According to r2SCAN on HSE06 geometries, a complex of a substitutional boron dopant and a substitutional oxygen dopant (BC–OC) in diamond (C) (charge 0, spin 1/2, about Cs symmetry, nucleus: C with 4 C at 1.53 to 1.55 Å, 2.33 Å from the atom with the most spin) (remark: in a test radical the isotropic part was over 25% off the all-electron value) has an isotropic ¹³C hyperfine coupling constant of 41.3 MHz and a b(¹³C) (where A∥ = a + 2b) of 4.38 MHz.

At the HSE06 hybrid DFT level, a complex of a carbon atom occupying an oxygen lattice site and a titanium atom occupying a hafnium lattice site (CO–TiHf) in HfO4Zr [Pc] (polar orthorhombic phase, Hf and Zr in alternate (001) planes, charge -1, spin 1/2, on the O site with 2 Hf and 1 Zr at a mean 2.11 Å, about C1 symmetry, nucleus: C with 1 Ti at 1.90 Å, 1 Hf at 2.25 Å and 1 Zr at 2.27 Å, part of the defect and with the most spin) (remark: this charge is never the stable one) shows an isotropic ¹³C hyperfine coupling constant of 36.3 MHz, a b(¹³C) (where A∥ = a + 2b) of 52.3 MHz, a Voronoi atomic spin population ρ of 0.677 electrons, a s-projected spin magnetization within the atom's PAW sphere of 0.016 electrons and an integrated p spin density inside the atomic PAW sphere of 0.315 electrons.

At the DD-PBE0 on HSE06 geometries level, C on Si's site next to Ge on Si's site in beta-Si3N4 [P63/m] (charge -1, spin 1/2, about C1 symmetry, nucleus: C with 3 N at 1.43 to 1.45 Å, part of the defect and with the most spin) shows an isotropic ¹³C hyperfine coupling constant of 161 MHz, a b(¹³C) (where A∥ = a + 2b) of 75.4 MHz and a Voronoi atomic spin population ρ of 0.618 electrons.

At the DD-PBE0 on HSE06 geometries level, a complex of a carbon atom occupying a nitrogen lattice site and a lithium atom occupying an aluminum lattice site (CN–LiAl) in wurtzite AlN (charge -2, spin 1/2, about C3v symmetry, nucleus: C with 3 Al at 1.89 Å and 1 Li at 2.21 Å, part of the defect and with the most spin) shows an isotropic ¹³C hyperfine coupling constant of 43.1 MHz, a b(¹³C) (where A∥ = a + 2b) of 60.2 MHz and a Voronoi atomic spin population ρ of 0.694 electrons.

According to HSE06 hybrid DFT, a complex of a carbon-on-silicon antisite defect and a magnesium atom occupying a silicon lattice site (CSi–MgSi) in 4H-CSi (4H polytype, charge 0, spin 1, on the hexagonal site of Si and the quasi-cubic site of Si, about C1 symmetry, nucleus: C with 3 Si at 1.85 to 1.86 Å, with the most spin) (remark: the ground state is unsure) has an isotropic ¹³C hyperfine coupling constant of 47.2 MHz, a b(¹³C) (where A∥ = a + 2b) of 30.0 MHz, a Voronoi atomic spin population ρ of 0.730 electrons, a s-projected spin magnetization within the atom's PAW sphere of 0.026 electrons and an integrated p spin density inside the atomic PAW sphere of 0.368 electrons.

At the r2SCAN on HSE06 geometries level, a complex of a carbon atom occupying an oxygen lattice site and a carbon atom occupying an oxygen lattice site (CO–CO) in alpha-Al2O3 (charge 0, spin 1, about C1 symmetry, nucleus: C with 1 C at 1.43 Å and 3 Al at 1.94 to 2.06 Å, part of the defect and with the most spin) (remark: in a test radical the isotropic part was over 25% off the all-electron value) shows an isotropic ¹³C hyperfine coupling constant of 36.8 MHz and a b(¹³C) (where A∥ = a + 2b) of -17.9 MHz.

According to PBEsol on HSE06 geometries, a complex of a carbon atom occupying a silicon lattice site and a silicon vacancy defect (CSi–VSi) in quartz (O2Si) [P3_221] (charge -3, spin 1/2, about C1 symmetry, nucleus: C with 3 O at 1.20 to 1.35 Å, part of the defect, 8.78 Å from the atom with the most spin) (remark: HSE06, which gave the structure, may spread the hole too far) has an isotropic ¹³C hyperfine coupling constant of 0.00 MHz, a b(¹³C) (where A∥ = a + 2b) of 0.06 MHz and a Voronoi atomic spin population ρ of 0.000 electrons.